Calculated properties

formula  space group  theory  net magnetic moment μ [Bohr magnetons per atom]
La₃Th₄Sc₄  I4/mmm  PBEsol  0.0
SrCu₂O₃  I4₁/amd  r²SCAN+rVV10  0.0
MgMn₆Ga₂Sn₄  Amm2  r²SCAN  0.0
Ta₂BeB  Amm2  PBE  0.0
Sr₂Ca₃N₆  C2/m  r²SCAN  0.1
CePa  I4₁/amd  r²SCAN  0.0
Li₄ZnIrO₆  Cm  r²SCAN  0.0
Bi₂Th₅S₁₃  P3̄m1  r²SCAN+rVV10  0.0